According to DFT-HSE06, interstitial H in HfO2 (Pca21) (net spin 1 μB at charge 0 and 0 μB at charge -1, in a metastable form at charge 0) (remark: one charge is never the lowest (negative U); such barriers missed their lab check, and real ones can be far lower) has a Marcus electron-capture barrier, q = 0 of 0.21 eV, a classical h⁺ capture barrier (CCD curve crossing, q_initial = -1) of 0.15 eV and a non-radiative hole-capture barrier by Marcus theory, starting from charge state -1 of 0.02 eV.